DFT results

With r2SCAN+rVV10, we obtain for RbCuHfTe3 (space group P21/m) a ΔEf of -0.91 eV atom⁻¹.